Simulation summary

Formula  Symmetry  Method  Result
Ra2N2Br  C2/c  r2SCAN+rVV10  enthalpy of formation -1.21 eV atom⁻¹
HfTi3Si4  Pm  r²SCAN  electric field gradient Vzz at Hf -5.33 ×10²¹ V/m²; Hf-site field-gradient asymmetry parameter 0.26; magnitude of the Hf quadrupole coupling constant 434 MHz; frequency of the uppermost Hf NQR line 92.4 MHz
C14H20N2S2  P21/c  r2SCAN+rVV10  conduction-band density-of-states effective mass 3.6 mₑ; conduction-band effective DOS at 300 K 1.7e+20 cm^-3; energy of the next conduction band above the lowest one 0.09 eV; effective mass of a hole (m*h) 5.7 mₑ; mdh* 7.1 mₑ; Nv at 300 K 4.7e+20 cm^-3
Ba(NH3)2Se2  P-1  r2SCAN+rVV10  volume per atom 14.1 Å^3/atom